First-principles data

TiN (titanium nitride) (Fm-3m, #225), decohesion at a (100) layer of scandium atoms substituting for titanium, 2.79 Sc/nm² (1 per 4 in-plane primitive cells), charge-neutral cell, cleaved between planes 2.12 Å apart, Ti and N in the outermost layer of both faces by PBEsol on rescaled r2SCAN geometries (remark: not checked against measurements) → change in unrelaxed cleavage energy per Sc atom with respect to the pristine crystal -0.41 eV, maximum traction under rigid separation (estimated at the r2SCAN peak-traction opening) 31.5 GPa, relative shift of the maximum traction from the pure-crystal value, estimated at the opening of maximum traction in r2SCAN -6.0 %